PbS in Pnma, holes / PBEsol on HSE06 bands with spin–orbit coupling / density of states mass of all valleys at 300 K: 0.65 m_e / effective density of states at 300 K: 1.3 ×10¹⁹ per cm³ / modelled Seebeck coefficient at 1e18 per cm3 at 300 K: 410 μV/K / modelled highest power factor at 300 K: 9.4 μW/(cm K²) / electronic permittivity: 11.9 / static permittivity: 50.5